Computed values

CoCu4Al5 in C2/m, (010) surface, 8.0 Å film by HISS (remark: doubtful) → density of states N(E) averaged over approximately E<sub>F</sub> ± 0.2 eV 0.295 states/eV per atom
Cu<sub>6</sub>Ga<sub>6</sub>Zr in C2/m by DFT-LDA → density of states N(E) averaged over approximately E<sub>F</sub> ± 0.4 eV 0.261 states/eV per atom
CoFe<sub>2</sub>Se<sub>4</sub> (010) surface in C2/m, 5.2 Å slab by DFT (PBEsol) → magnetization M 0.51 Bohr magnetons per atom
CNb<sub>2</sub> in P-3m1 by SG4 → density of states N(E) averaged over approximately E<sub>F</sub> ± 0.4 eV 0.527 states/eV per atom
tetragonal Rb₂ScAlF₄Cl₄ in No. 139 by DFT-LDA → theoretical VBM–CBM gap 4.43 eV
LaPdSi (110) surface in I4<sub>1</sub>md, 12.0 Å slab by MS-PBEl (remark: doubtful: it includes the strain energy of another functional's geometry) → γ<sub>surf</sub> 1.06 J/m²
Ga<sub>6</sub>Rh<sub>4</sub>Sr in P-6m2, neutral Rh self-interstitial, relative to the pure elements, supercell of 33 atoms by DFT (PBEsol) → formation enthalpy 1.51 eV
CsF<sub>6</sub>Rb<sub>2</sub>Sc in Fm-3m by DFT (PBEsol) → formation energy from the elements -3.24 eV atom⁻¹
CoNiCu in P4mm, (110) surface, 5.2 Å film by optB88-vdW → magnetization M 0.82 Bohr magnetons per atom
α-AgO<sub>3</sub>V (001) surface, 10.6 Å slab by LDA+U (remark: doubtful: it includes the strain energy of another functional's geometry) → γ<sub>surf</sub> 0.65 J/m²
Pd3Sb2S2 in I213, neutral B interstitial, 28-atom cell by r2SCAN meta-GGA (remark: doubtful: the cells may differ in a second way, such as a distortion that only some of them made, so their differences needn't come from the stated change) → density of states N(E) averaged over approximately E<sub>F</sub> ± 0.4 eV 0.331 states/eV per atom
BaIn<sub>6</sub>Ir<sub>4</sub> (100) surface in I-42m, 10.5 Å slab by r2SCAN meta-GGA → mean NN distance 2.712 Å, height difference between the highest and lowest nuclei in the film 9.888 Å, minimum interatomic distance 2.566 Å